α-quartz silica [P3<sub>2</sub>21, #154], P<sub>Si</sub>–C<sub>O</sub>, charge +1, spin 1, about C1 symmetry, nucleus: O with 2 Si at 1.61 to 1.62 Å, 2.7 Å from the atom with the most spin by PBEsol on HSE06 geometries → a<sub>iso</sub>(¹⁷O) -10.3 MHz, axial component of the ¹⁷O hyperfine tensor, (A∥ − A<sub>iso</sub>)/2 -2.93 MHz, e²qQ/h for ¹⁷O -4.77 MHz, Voronoi spin population of the atom 0.044 electrons
beta-gallium oxide, V<sub>Ga</sub>–N<sub>O</sub>, charge +3, spin 1/2, on the Ga site with 4 O at a mean 1.84 Å and the O site with 3 Ga at a mean 1.91 Å, about Cs symmetry, nucleus: O with 3 Ga at 1.86 to 1.92 Å, 3.89 Å from the atom with the most spin by PBEsol on HSE06 geometries → a<sub>iso</sub>(¹⁷O) -13.1 MHz, axial component of the ¹⁷O hyperfine tensor, (A∥ − A<sub>iso</sub>)/2 -1.82 MHz, e²qQ/h for ¹⁷O 5.99 MHz, Voronoi spin population of the atom 0.012 electrons
monoclinic hafnium oxide, V<sub>O</sub>–V<sub>Hf</sub>, charge -1, spin 1/2, on the O site with 3 Hf at a mean 2.08 Å, about C1 symmetry, nucleus: O with 3 Hf at 2.05 to 2.15 Å, 2.59 Å from the atom with the most spin by HSE06 (remark: this charge is never the stable one) → a<sub>iso</sub>(¹⁷O) -11.7 MHz, axial component of the ¹⁷O hyperfine tensor, (A∥ − A<sub>iso</sub>)/2 -7.56 MHz, e²qQ/h for ¹⁷O 1.16 MHz, asymmetry parameter η 0.54, Voronoi spin population of the atom 0.041 electrons, atomic s spin population ρ<sub>s</sub> (PAW sphere) 0.002 electrons
monoclinic ZrO2 [P21/c], vacancy of Zr, charge -1, spin 1/2, about C1 symmetry, nucleus: O with 2 Zr at 1.92 to 1.97 Å, 2.57 Å from the atom with the most spin by PBEsol on HSE06 geometries (remark: the state is in doubt) → a<sub>iso</sub>(¹⁷O) -4.47 MHz, axial component of the ¹⁷O hyperfine tensor, (A∥ − A<sub>iso</sub>)/2 -5.11 MHz, e²qQ/h for ¹⁷O 1.13 MHz, Voronoi spin population of the atom 0.032 electrons
α-alumina, Fe<sub>Al</sub>, charge +1, spin 1, about C1 symmetry, nucleus: O with 1 Fe at 1.87 Å and 3 Al at 1.88 to 2.03 Å, 1.87 Å from the atom with the most spin, the higher in isotropic coupling's size of 2 such by HSE06 → a<sub>iso</sub>(¹⁷O) -1.19 MHz, axial component of the ¹⁷O hyperfine tensor, (A∥ − A<sub>iso</sub>)/2 -5.40 MHz, e²qQ/h for ¹⁷O -4.90 MHz, asymmetry parameter η 0.45, Voronoi spin population of the atom 0.000 electrons, p-projected spin magnetization within the atom's PAW sphere -0.005 electrons
zircon-type hafnium silicate, N<sub>O</sub>, charge +3, spin 1, about C1 symmetry, nucleus: O with 1 Si at 1.63 Å and 2 Hf at 2.10 to 2.34 Å, 2.69 Å from the atom with the most spin by HSE06 (remark: this charge is never the stable one; a lower, rearranged state exists) → a<sub>iso</sub>(¹⁷O) -4.71 MHz, axial component of the ¹⁷O hyperfine tensor, (A∥ − A<sub>iso</sub>)/2 -2.36 MHz, e²qQ/h for ¹⁷O -3.02 MHz, asymmetry parameter η 0.88, Voronoi spin population of the atom 0.025 electrons, atomic s spin population ρ<sub>s</sub> (PAW sphere) 0.001 electrons
magnesium oxide, C<sub>O</sub>, charge +2, spin 1, about C2v symmetry, nucleus: O with 6 Mg at 2.09 to 2.16 Å, 2.78 Å from the atom with the most spin, mean of 4 alike by DD-PBE0 on HSE06 geometries (remark: this charge is never the stable one) → a<sub>iso</sub>(¹⁷O) -2.83 MHz, axial component of the ¹⁷O hyperfine tensor, (A∥ − A<sub>iso</sub>)/2 -2.28 MHz, Voronoi spin population of the atom 0.025 electrons
IGZO [P2/m, #10], Mn<sub>Ga</sub>, Ga and Zn ordered in rows, charge 0, spin 2, about Cs symmetry, nucleus: O with 2 Zn at 1.96 Å, 1 Mn at 1.97 Å and 1 Ga at 2.08 Å, 1.97 Å from the atom with the most spin by DD-PBE0 on HSE06 geometries → a<sub>iso</sub>(¹⁷O) -8.28 MHz, axial component of the ¹⁷O hyperfine tensor, (A∥ − A<sub>iso</sub>)/2 0.99 MHz, e²qQ/h for ¹⁷O 1.24 MHz, Voronoi spin population of the atom 0.069 electrons
sinoite (disilicon dinitride oxide), H<sub>i</sub>–O<sub>N</sub>, charge +1, spin 1/2, about C1 symmetry, nucleus: O with 2 Si at 1.62 to 1.63 Å, 2.81 Å from the atom with the most spin by HSE06 (remark: this charge is never the stable one) → a<sub>iso</sub>(¹⁷O) -0.31 MHz, axial component of the ¹⁷O hyperfine tensor, (A∥ − A<sub>iso</sub>)/2 -1.06 MHz, e²qQ/h for ¹⁷O -5.38 MHz, asymmetry parameter η 0.08, Voronoi spin population of the atom 0.005 electrons, p-projected spin magnetization within the atom's PAW sphere 0.003 electrons
zinc oxide, Zn<sub>i</sub>–N<sub>O</sub>, charge +2, spin 1/2, about C1 symmetry, nucleus: O with 4 Zn at 1.92 to 2.02 Å, 3.22 Å from the atom with the most spin by HSE06 → a<sub>iso</sub>(¹⁷O) -6.20 MHz, axial component of the ¹⁷O hyperfine tensor, (A∥ − A<sub>iso</sub>)/2 -7.17 MHz, e²qQ/h for ¹⁷O -1.04 MHz, asymmetry parameter η 0.10, Voronoi spin population of the atom 0.040 electrons, atomic s spin population ρ<sub>s</sub> (PAW sphere) 0.001 electrons
HZO [Pc, #7], N<sub>O</sub>, polar orthorhombic phase, Hf and Zr in alternate (001) planes, charge 0, spin 1/2, on the O site with 2 Hf and 1 Zr at a mean 2.11 Å, about C1 symmetry, nucleus: O with 2 Zr at 2.13 to 2.26 Å and 2 Hf at 2.14 to 2.24 Å, 2.78 Å from the atom with the most spin by r2SCAN on HSE06 geometries (remark: this charge is never the stable one; in a test radical the isotropic part was over 25% off the all-electron value) → a<sub>iso</sub>(¹⁷O) -12.7 MHz, axial component of the ¹⁷O hyperfine tensor, (A∥ − A<sub>iso</sub>)/2 -4.77 MHz